Computed values

## NiPdPt₂Si₄ in Pm
GGA-PBE results
lattice parameter a: 5.491 Å
unit-cell edge length b: 3.544 Å
lattice constant c: 5.974 Å
theoretical density: 9.536 g/cm^3
mean NN distance: 2.393 Å
β angle of the conventional unit cell: 90.10 °